Calculated properties

r²SCAN run on MoBaON₂ (space group C222₁) finished: C44 = 54.1 GPa, C55 = 57.5 GPa, C66 = 54.9 GPa